| formula | symmetry | system | method | remark | result |
|---|---|---|---|---|---|
| β-Si3N4(10-10) bearing 4.5 NH2 groups and 4.5 NH groups per nm² | - | reaction NH2* + HCOOH → O2CH* + NH3 (surface group's replacement), 1.32 nm² cell | transition-state theory on r²SCAN+rVV10 | not checked against measurements; a barrierless path may exist | log10 of the reaction rate per free site in s⁻¹ from the gas at 1 Torr and 200 °C -1.0; log10 of the reaction rate per free site in s⁻¹ from the gas at 1 Torr and 300 °C -0.7; log10 of the reaction rate per free site in s⁻¹ from the gas at 1 Torr and 400 °C -0.5; log10 of the rate coefficient in s⁻¹ for crossing the barrier out of the adsorbed state at 100 °C -2.4; log10 of the rate coefficient in s⁻¹ for crossing the barrier out of the adsorbed state at 200 °C 0.7; log10 of the rate coefficient in s⁻¹ for crossing the barrier out of the adsorbed state at 300 °C 2.7 |
| methylated amorphous SiO2 with 2.8 × 10¹⁴ Si-CH3/cm² and 1.4 × 10¹⁴ OH/cm² (SiOCH model) | - | reaction ethanedithiol → C2H5S2* + H* (by S-H scission, opening one of the surface's Si-O bonds; ethanedithiol = 1,2-ethanedithiol), 1.45 nm² cell, gas at 10 Pa | transition-state theory on optB88-vdW//r²SCAN+rVV10 | r2SCAN+rVV10 missed its lab check on sticking probabilities; one patch of a glass that a learned potential made; the product can fall back, so it assumes a further step that takes 1 s; the slab may have a lower form | log10 of the net rate per site in s⁻¹ at 150 °C, ignoring competing reactions -10.2; log10 of the net rate per site in s⁻¹ at 250 °C, ignoring competing reactions -10.9; log10 of the net rate per site in s⁻¹ at 350 °C, ignoring competing reactions -11.3; log10 of the net rate per site in s⁻¹ at 450 °C, ignoring competing reactions -11.5 |
| gas-phase dissociation SiCpF3⁺ → SiF3⁺ + Cp | - | - | ωB97M-V//ωB97X-D3(BJ) | not checked against measurements | dissociation energy at 0 K 3.91 eV |
| amorphous phase of In-Ga-Zn-O with 1:1:4 cation stoichiometry | - | O atom (neighbours Ga at 1.81 Å (which has 3 O), Zn at 1.99 Å (4 O), In at 2.11 Å (6 O); 2.96 Å from the defect) at an O vacancy (charge +1; the missing O was bonded to 1 Ga and 2 Zn; nearest metals Zn at 1.8 Å, Ga at 1.9 Å, Zn at 2.3 Å, Zn at 3.5 Å and Zn at 3.6 Å) | HSE06 on r²SCAN geometries | a learned potential made the glass; this form is never the stable one in HSE06 | s contribution to the local spin moment in the PAW sphere 0.007 electrons; np↑ − np↓ within the atomic PAW sphere 0.085 electrons |
| GaSb | F-43m, #216 | coherent (111) twin boundary, a rotation twin, under 3% tensile strain along the plane's normal, counting the work against that constant stress | PBEsol on r²SCAN geometries | - | −eΔφ across the fault, going toward the cation face (φ = electrostatic potential) -0.012 eV |
| amorphous MoO3 surface bearing 4.1 OH groups per square nanometer, a model of the native oxide on Mo metal | - | tricarbonyl(cycloheptatriene)molybdenum adsorbed, 1.46 nm² cell, gas at 10 Pa | transition-state theory on optB88-vdW//r²SCAN+rVV10 | not checked against measurements; an electron probably moves on adsorption; one patch of a glass that a learned potential made | log₁₀ of the equilibrium fractional surface coverage of the undissociated molecule at 250 °C, reactions excluded -2.2 |
| W | Im-3m, #229 | unsupported (100) film with a thickness of 0.63 nm, made, 4 atomic layers, 300 K, current along [011] | r²SCAN | not checked against measurements; magnetic here, unlike the bulk, perhaps spuriously; functionals differ widely on its moments | Sharvin conductance per unit width 7.02 G₀/nm; area-normalized ballistic conductance 0.857 ×10¹⁵ S/m²; per-area ballistic conductance ratio (G/A)/(G/A)_bulk 1.08; σ/σ_bulk in the constant relaxation time approximation with τ = τ_bulk 0.586; ratio of majority-spin to total ballistic conductance 45 % |
| ZnGaInO4 | P2/m, #10 | Mn replacing Ga, Ga and Zn ordered in rows, charge +1, spin 3/2, about Cs symmetry, nucleus: Ga with 4 O at 1.88 to 1.90 Å, 3.15 Å from the atom with the most spin | PBEsol on HSE06 geometries | - | ⁶⁹Ga quadrupolar coupling constant CQ -7.97 MHz; integrated spin magnetization in the atom's Voronoi volume 0.007 electrons |
| TiCl/C54-TiSi2(111) (Si-terminated) | - | - | optB88-vdW//rev-vdW-DF2 | the same calculation in rev-vdW-DF2 missed its lab check | formation energy relative to Ti(s), HCl(g) and H2(g) -2.45 eV |
| clean GaN (10-10) | - | reaction C3H8(g) → CH(CH3)2* + H* (dissociative adsorption; CH(CH3)2 goes to the Ga atom and H to the N atom) at two bonded surface atoms (bare Ga and bare N), 1.32 nm² cell | r²SCAN+rVV10 | - | zero-point vibrational contribution to the activation energy out of the adsorbed precursor state -0.13 eV; ZPE correction to the apparent activation barrier, measured from the separated reactants -0.10 eV; ZPE(adsorbed state before reaction) − ZPE(separated reactants) 0.02 eV; ΔZPE of reaction (separated reactants → product) 0.04 eV |
| the gas-phase ligand exchange Rh(CH2CHCH2)3 + AlCl3 → Rh(CH2CHCH2)2Cl + Al(CH2CHCH2)Cl2 | - | - | PW6B95-D3(BJ)//ωB97X-D3(BJ) | not checked against measurements | H(TS) − ΣH(isolated starting reactants) at 298 K for step 1 of 2 on the singlet path -61.3 kJ/mol |
| dissociation of an isolated ZrF2(OH)2 molecule into ZrF(OH)2 and F⁻ upon capture of a free electron | - | - | PBE0-D3(BJ)//ωB97X-D3(BJ) | not checked against measurements | reaction threshold energy from thermochemistry at 0 K 3.34 eV |
| monoclinic HfO2 | P21/c | interstitial Co, charge 0, spin 1/2, about C1 symmetry, nucleus: Hf with 7 O at 2.06 to 2.28 Å and 1 Co at 2.71 Å, 2.71 Å from the atom with the most spin | DD-PBE0 on HSE06 geometries | - | integrated spin magnetization in the atom's Voronoi volume -0.085 electrons |
| rutile cell of 8 TiO2 formula units with substitution of 1 Ta for Ti and 1 N for O | - | lowest arrangement found, stress-free, space group Cm, the ideal rutile cell's axes a ≤ b, single domain at 0 K and fixed strain | r²SCAN+rVV10 with PBEsol's Born charges and ε∞ | this method missed its lab check; the cell is polar, so this may be a frozen ferroelectric's response; undoped rutile TiO2 comes out much too soft | smallest principal component of the static permittivity tensor 128; middle eigenvalue of the static dielectric tensor 135; maximum principal static relative permittivity 183 |
| exchange reaction BBr3(g) + Si2H6(g) → BHBr2(g) + SiH3SiH2Br(g) | - | - | transition-state theory with Eckart tunneling on PW6B95-D3(BJ)//ωB97X-D3(BJ) | not checked against measurements | log10 k at 100 °C (high-pressure limit, k in cm³ molecule⁻¹ s⁻¹) -24.1; log10 k at 200 °C (high-pressure limit, k in cm³ molecule⁻¹ s⁻¹) -22.0; log10 k at 300 °C (high-pressure limit, k in cm³ molecule⁻¹ s⁻¹) -20.6; log10 k at 400 °C (high-pressure limit, k in cm³ molecule⁻¹ s⁻¹) -19.6 |
| chlorine at the asymmetric (10 -6 -4 1)/(8 -6 -2 -9) grain boundary with 70° misorientation in hexagonal close-packed ruthenium | - | lowest arrangement found, 7.94 solute atoms per nm² | r²SCAN + Landauer transport | this method missed its lab check on pure metals' clean boundaries; the solute changed the boundary's structure; a lower structure may exist; without spin, though a magnetic state lies lower | solute-induced increase in specific grain boundary resistance 0.568 fΩ m²; Sharvin-corrected specific resistance 1.33 fΩ m²; mean probability of electron backscattering into the (10 -6 -4 1) grain for incidence from that grain 65.6 %; mean probability of electron backscattering into the (8 -6 -2 -9) grain for incidence from that grain 69.8 %; Landauer conductance per unit cross-sectional area 0.5098 ×10¹⁵ S/m² |
| Al(CH3)Cl* → AlCl* + CH3* on Al/Sc-terminated Al3Sc(111) | - | - | harmonic transition-state theory on r²SCAN+rVV10//rev-vdW-DF2 | the same calculation in rev-vdW-DF2 missed its lab check on barriers | log10 of the forward rate constant in s⁻¹ at 200 °C 0.2; log10 of the forward rate constant in s⁻¹ at 300 °C 2.3; log10 of the forward rate constant in s⁻¹ at 400 °C 3.7; log₁₀(k_−1/s⁻¹), reverse step, per site with θ = 1 for each reacting adsorbate, T = 300 °C 5.1 |
| Si0.5Ge0.5(100)(2×1) with one Cl per dimer atom | - | etch step (*Si)GeCl3 + HCl(g) → *SiH + GeCl4(g) (HCl breaking the last Ge-Si back bond; once the site has reacted with 2 Cl2), at a site where one Ge atom starts bonded to Cl at 2.17, Cl at 2.17, Cl at 2.17, Si at 2.52 Å, 1.22 nm² cell | HSE06-D3(BJ)//r²SCAN+rVV10 | not checked against measurements; includes the strain of a crowded layer; one random arrangement of the alloy | energy of adsorption before the reaction step (negative if bound) -0.22 eV; overall reaction energy, separated reactants to separated products -1.67 eV; reaction energy before product desorption, relative to the separated reactants -2.07 eV; desorption energy (E_des) of the gas-phase product 0.40 eV |
| CH2CCH2 on Al/Rh-terminated RhAl(110) | - | - | optB88-vdW//rev-vdW-DF2 | the same calculation in rev-vdW-DF2 missed its lab check | binding energy to the surface (negative if bound) -1.57 eV; formation energy w.r.t. CH4(g) + H2(g) 3.07 eV |
| amorphous phase of In-Ga-Zn-O with 3:1:2 cation stoichiometry | - | O atom (bonded to 1 In, 1 Ga and 2 Zn; 3.42 Å from the defect) at an O vacancy (charge +2; the missing O was bonded to 1 In, 1 Ga and 2 Zn; nearest metals Zn at 2.3 Å, In at 2.7 Å, Zn at 2.7 Å, Ga at 2.9 Å and Ga at 3.3 Å) | r²SCAN | not checked against measurements; a learned potential made the glass; without the cell's charged background, about 0.2 eV higher per unit of positive charge; with the core hole its sign may differ | initial-state O 1s core-level shift (CLS) from the mean O binding energy in the defect-free film 0.48 eV; initial-state ΔBE(O 1s) vs. the same atom without the defect 0.02 eV |
| the gas-phase reaction MgCpPh → MgCp + Ph | - | - | PBE0-D3(BJ) | not checked against measurements | BDE at 298 K 292.3 kJ/mol; ΔrS(298 K, 1 bar) 145 J/(mol K) |
| [Fe(CH5N)(H2O)5]³⁺ in aqueous solution | - | octahedral, sextet, ligand bound by 1 amine N; ligand, in any protonation state: methylamine | ωB97M-V/SMD//B3LYP-D4 with no outer waters | - | intrinsic atomic orbital (IAO) charge of the Fe atom 1.99 e; intrinsic atomic orbital charge on the methylamine ligand 0.24 e; mean net charge per inner-sphere water molecule in the intrinsic atomic orbital basis 0.15 e; most positive IAO partial charge among the hydrogen atoms 0.459 e; Fe spin population 4.39 |
| surface vacancy on fcc Ir(110) | - | ideal cut | RPBE | not checked against measurements | ΔEf (bulk reference) 0.45 eV |
| Pbcn-phase HfO2 with Si substituting 6.25% of the cations | - | clamped to the polar phase's (001) plane at 0% biaxial strain, in its own lowest orientation, one quasi-random Hf30Si2O64 cell | HSE06 on r²SCAN+rVV10 geometries | not checked against measurements | energy relative to the polar o-phase (Pca2_1) film 14.0 meV per formula unit |